At the HSE06+SOC level, In0.25Al0.75As/In0.5Ga0.5As on InP(001) shows an electron barrier from the first layer into the second of -0.780 eV, a hole barrier from the first layer into the second of -0.321 eV, a calculated first layer's gap of 1.75 eV and a calculated second layer's gap of 0.652 eV.